Calculated properties

Compound, Symmetry, Case, Method, Remark, Result
Rh₂In₂Sn, "P3̄m1, trigonal", -, PBEsol, without LO-TO splitting, highest zone-center phonon frequency 200 cm⁻¹
MnCo₃Ga₂, "P2/m, monoclinic", -, r²SCAN, -, lattice constant a 4.015 Å; lattice constant b 2.904 Å; lattice constant c 6.343 Å; density 8.785 g/cm³; mean distance to the nearest neighbour 2.452 Å; mean distance from Mn to its 14 nearest neighbours 2.638 Å
FeIr₅, "Cmmm, orthorhombic", -, PET-OMat-S (machine-learned potential), -, volume 14.1 Å³ per atom
GaAl₅P₅As, "Cm, monoclinic", at 3 GPa, Hartree-Fock, -, theoretical smallest direct gap 8.105 eV